compound	space group	theory	remark	result
KNa2IrCl6	R3	r2SCAN+rVV10	-	per-atom electron population of the occupied K(3p) states 6.0; potassium 3p band centre (filled states only, valence band top at zero) -12.71 eV; per-atom electron population of the occupied Ir(5d) states 7.4; iridium 5d band centre (filled states only, valence band top at zero) -2.05 eV; per-atom electron population of the occupied Cl(3p) states 5.5; chlorine 3p band centre (filled states only, valence band top at zero) -2.92 eV
Ca₂Cu₂Sn₃	Cmcm	r2SCAN	-	imaginary dielectric function ε_2 (interband only) at 0.5 eV 25; imaginary dielectric function ε_2 (interband only) at 0.75 eV 17; imaginary dielectric function ε_2 (interband only) at 1 eV 16; imaginary dielectric function ε_2 (interband only) at 1.25 eV 12; imaginary dielectric function ε_2 (interband only) at 1.5 eV 14; imaginary dielectric function ε_2 (interband only) at 2 eV 22
Cd₃GeBr₈	R3̄m	r2SCAN+rVV10 shifted to the HSE06 gap	-	long-wavelength refractive index 2.10; electronic contribution to the dielectric constant 4.42; refractive index at a wavelength of 589 nm 2.18; zero-frequency electronic birefringence Δn(0) 0.047; birefringence Δn at 589 nm 0.053; Abbe number V_d 19
RbCoNpS₃	P2₁/m	r2SCAN+rVV10	-	magnitude of the spin contribution to the cobalt magnetic moment in the presence of SOC 1.88 μB; magnitude of the spin contribution to the neptunium magnetic moment in the presence of SOC 2.96 μB
Sr₂Tc₂Ge₂N	C2/m	r2SCAN	-	first-neighbor distance r(Tc–N) 1.89 angstrom; first-neighbor distance r(Tc–Ge) 2.48 angstrom; first-neighbor distance r(Sr–N) 2.83 angstrom
ordered K₀.₅Li₀.₅Te	Pnma	r2SCAN+rVV10	-	Li NQCC (absolute value) 0.037 MHz; Li NQR frequency ν_NQR (highest line) 0.019 MHz
CdB12H12	Cc	r2SCAN+rVV10 shifted to the HSE06 gap	-	n (λ = 589 nm, E at 3° to c) 1.91; refractive index at 589 nm nearly parallel to a* 1.97; refractive index for 589 nm light polarised parallel to the b-axis 1.99
Ti₃Fe₄Si₄	Immm	r2SCAN	With all its spins parallel, the crystal lies 8.9 meV per spin above this order in r2SCAN, which is far less than in the model. So its spins don't follow the model, and none of these values can be relied on	mean atomic spin moment of iron including its induced spin density 1.82 μB